crystal; symmetry; system; theory; DOS within ~0.2 eV of E_F [states/eV per atom]
Bi4Pt2Rh (001); C2/m, No. 12; thickness t = 12.1 Å; PBEsol; 0.587
Al2ZnCu2 (100); Pmmn, No. 59; thickness t = 8.1 Å; r2SCAN; 0.333